DFT results

La6FeCl11 [C2/m, No. 12]
functional: r²SCAN+rVV10
field gradient Vzz (Fe): 12.9 ×10²¹ V/m²
field gradient's asymmetry (Fe): 0.88

NiPtHfO6 [P42nm, No. 102]
functional: r²SCAN+U
field gradient Vzz (Ni): -2.71 ×10²¹ V/m²
field gradient's asymmetry (Ni): 0.19
quadrupole coupling size (Ni): 10.6 MHz
highest NQR line (Ni): 5.34 MHz
field gradient Vzz (Hf): 16.5 ×10²¹ V/m²
field gradient's asymmetry (Hf): 0.31

La3RhZn [C2/m, No. 12]
functional: DFT-r2SCAN
field gradient Vzz (Rh): -14.3 ×10²¹ V/m²
field gradient's asymmetry (Rh): 0.00
field gradient Vzz (Zn): 1.86 ×10²¹ V/m²
field gradient's asymmetry (Zn): 0.10
quadrupole coupling size (Zn): 5.48 MHz
highest NQR line (Zn): 1.64 MHz

C8H4F3NO3 [Pnma, No. 62]
functional: r²SCAN+rVV10
field gradient Vzz (N): -2.44 ×10²¹ V/m²
field gradient's asymmetry (N): 0.08
quadrupole coupling size (N): 1.20 MHz
highest NQR line (N): 0.926 MHz